Computed values

Q: What does PET-OMat-S+D3(BJ) (machine-learned potential) give for a 2D form of Hf2ZrSe6 (#12) (3 layers)?
A: The cleavage energy Ecl is 0.46 J m⁻².

Q: What does r2SCAN+rVV10 give for NbHfTe4 (#187)?
A: The N(E) within ~0.4 eV of EF is 0.537 states/eV per atom.

Task: estimate the DFT-PBEsol result for CuAl4 (#71).
Answer: unit cell dimension a 2.767 Å, lattice constant b 3.874 Å, c 14.04 Å, density 3.783 g/cm3, average nearest-neighbor distance ⟨dNN⟩ 2.712 Å and closest atom–atom distance 2.650 Å

Task: estimate the HSE06@PBE result for In2Al8P5Sb4As (#8).
Answer: theoretical band gap Eg 1.15 eV